Calculated properties

formula	case	theory	remark	result
Al₃O₃N (amorphous)	one N2 molecule	transition-state theory on r2SCAN+rVV10	not checked against measurements; a learned potential made the glass; for the intact gas, which may also react with the glass; uncertain by an order of magnitude or more; a real film may be far more permeable; in some cells the gas is partly an ion, which semilocal DFT favours, or one of the path's saddles is unconfirmed, so the barrier may be too low, or a lower path may be missing	log10 of the permeability in mol/(m s Pa) (dilute gas, 25 °C, median over 5 cells) -99.9; log10 of the permeability in mol/(m s Pa) (dilute gas, 200 °C, median over 5 cells) -68.8; log10 of the permeability in mol/(m s Pa) (dilute gas, 400 °C, median over 5 cells) -53.0
amorphous SiOₓ with x = 1.5 (modelled as Si44O66)	one NH3 molecule	transition-state theory on PBE0-D3(BJ) on r2SCAN+rVV10 geometries	not checked against measurements; the glass is a bond-switching model; for the intact gas, which may also react with the glass; uncertain by an order of magnitude or more; a real film may be far more permeable; in some cells a lower path may be missing, or the gas only turns or shifts at the saddle, or one of the path's saddles is unconfirmed, so the barrier may be too low	log10 of the permeability in mol/(m s Pa) (dilute gas, 200 °C, median over 5 cells) -24.9; log10 of the permeability in mol/(m s Pa) (dilute gas, 400 °C, median over 5 cells) -22.2; log10 of the permeability in mol/(m s Pa) (dilute gas, 900 °C, median over 5 cells) -18.9
amorphous Ga2O3	one Ar atom, at one cell's bottleneck, centred 2.05 Å from the nearest atom of the undisturbed glass, closest contact Ar to Ga 2.48 Å	transition-state theory on r2SCAN+rVV10	not checked against measurements; a learned potential made the glass; bonds of the glass change; one of the path's saddles is unconfirmed, so the barrier may be too low; a lower path may be missing; uncertain by an order of magnitude or more; a real film may be far more permeable	log10 of the permeability in mol/(m s Pa) (that cell's, dilute gas, 25 °C) -82.3; log10 of the permeability in mol/(m s Pa) (that cell's, dilute gas, 200 °C) -57.2; log10 of the permeability in mol/(m s Pa) (that cell's, dilute gas, 400 °C) -44.4
In₂O₃ (amorphous)	one H2 molecule, at one cell's bottleneck, in a ring of 3 In and 3 O atoms, centred 1.81 Å from the nearest atom of the undisturbed glass, closest contact H to O 1.71 Å	transition-state theory on r2SCAN+rVV10	not checked against measurements; a learned potential made the glass; for the intact gas, which may also react with the glass; the barrier is only a lower bound for its path; uncertain by an order of magnitude or more; a real film may be far more permeable	log10 of the permeability in mol/(m s Pa) (that cell's, dilute gas, 25 °C) -57.0; log10 of the permeability in mol/(m s Pa) (that cell's, dilute gas, 200 °C) -41.1; log10 of the permeability in mol/(m s Pa) (that cell's, dilute gas, 400 °C) -33.0